compound; space group; system; lab value; functional; result
Ba2CuZnO4; P4/mmm, no. 123; -; -; r²SCAN; "lattice constant a 3.877 Å; lattice constant c 9.302 Å"
SrMg2Rh; R3m; Cd substituting for Mg (site 1 of 2), 1 in 16; -; r²SCAN; "lattice constant a 4.603 Å; lattice constant c 16.93 Å; mean distance from the doped site to its 6 nearest neighbours 2.835 Å; change in volume per atom -0.321 %"
Hf5IrGa2; Fmmm, no. 69; Sc_Hf (6-fold site), 1-in-20 replacement; -; r²SCAN; "lattice constant a 9.762 Å; lattice constant b 9.732 Å; lattice constant c 13.00 Å; mean distance from the doped site to its 6 nearest neighbours 2.879 Å; change in volume per atom 0.382 %"
CdAt3; C2, no. 5; Br_At (site 1 of 4), 1-in-24 replacement; -; r²SCAN; "lattice constant a 13.09 Å; lattice constant b 7.093 Å; lattice constant c 9.420 Å; mean distance from the doped site to its 2 nearest neighbours 2.657 Å; change in volume per atom -0.848 %"
YAl6; P4/nbm; Zr substituting for Y, 1 in 4; -; r²SCAN; "lattice constant a 5.828 Å; lattice constant c 7.804 Å; mean distance from the doped site to its 12 nearest neighbours 3.122 Å; change in volume per atom -1.824 %"
α-cristobalite GeO2; P41212; Pt substituting for Ge, 1 in 8; -; HSE06; "lattice constant a 5.077 Å; lattice constant c 7.651 Å; mean distance from the doped site to its 4 nearest neighbours 1.895 Å; change in volume per atom 3.587 %"
Hf2Ni3Cu4; C2/m, no. 12; Mn_Hf, 1-in-8 replacement; -; r²SCAN; "lattice constant a 4.726 Å; lattice constant b 8.163 Å; lattice constant c 6.257 Å; mean distance from the doped site to its 15 nearest neighbours 2.791 Å; change in volume per atom -0.742 %"
BaNb7O9; P4/mmm; -; a = 4.195, c = 12.426 Å (X-ray diffraction); r²SCAN; "lattice constant a 4.201 Å; lattice constant c 12.45 Å"